- a free-standing (001) film of 3 cation layers cut from polar orthorhombic (Pca21) HfO2, polar axis c, with 2 H2O taken up on each face and 1 × (H⁺ taken off on the positive face and H⁺ added on the negative face) per 26 Å² cell: LDA on r²SCAN+rVV10 geometries (remark: not checked against measurements; sensitive to the arrangement of H) E_vac(P+ face) − E_vac(P− face) 0.46 eV
- a free-standing (100) film of 6 cation layers cut from polar orthorhombic (Pca21) Hf0.5Zr0.5O2, polar axis c, Hf and Zr in alternate planes, with 1 NH3 taken up on each face per 26 Å² cell: HSE06 on r²SCAN+rVV10 geometries (remark: not checked against measurements; sensitive to the arrangement of H) E_vac(P+ face) − E_vac(P− face) -0.24 eV, ΔIP vs. bare film (bulk VBM reference, mean of both surfaces) -1.19 eV